[DFT (r2SCAN)] Li3SbSe4 (I-42m, no. 121), same cell size and shape as Li3SbS4: calculated band gap = 1.8 eV
[PET-OMat-S (machine-learned potential)] CoNiCuAl2 (P3m1, no. 156), sheared by +3% between the [0001] and [1-100] axes: lowest optical phonon at the zone centre (negative if imaginary) = 131.7 cm⁻¹
[DFT (r2SCAN)] Ta2InC (P63/mmc, no. 194): density of states within about 0.2 eV of the Fermi level = 0.390 states/eV per atom
[hybrid DFT (HSE06)] Li3VSe2Te2 (Cmm2, no. 35): density = 3.099 g/cm³, mean distance to the nearest neighbour = 2.432 Å, lattice constant a = 8.626 Å, lattice constant c = 6.396 Å, mean distance from the V site to its 4 nearest neighbours = 2.380 Å
[LDA+SOC] V3Re (P4/mmm): density of states within about 0.2 eV of the Fermi level = 0.819 states/eV per atom, mean Fermi velocity = 4.798 10⁵ m/s
[DFT (r2SCAN)] CdHfN2 (R-3m, no. 166), (0001) in-plane biaxial strain of +0.8% (remark: doubtful: two programs disagree under PBEsol): static dielectric constant = 75
[DFT (r2SCAN)] CuAuIn2 (P4/mmm, no. 123), under an applied pressure of 10 GPa: lattice constant a = 3.495 Å, lattice constant c = 5.643 Å, density = 11.81 g/cm³, mean distance to the nearest neighbour = 2.779 Å, mean distance from the Cu site to its 8 nearest neighbours = 2.824 Å
[DFT (r2SCAN)] ordered Mg0.5Zn0.5In2O4 (F-43m, no. 216), uniaxially strained by -2.25% along [111]: calculated smallest direct gap = 2.262 eV